DFT results

PbTiO<sub>2</sub>S (P4mm) was studied in SevenNet-l3i5 (machine-learned potential), where its E<sub>f</sub> equals -1.85 eV atom⁻¹.
Experiment gives RuSi (phase not stated) a formation enthalpy of -67 kJ/mol (298 K). RuSi (Fm-3m) was studied in PET-OMAD-S (machine-learned potential), where its E<sub>f</sub> equals -0.03 eV atom⁻¹.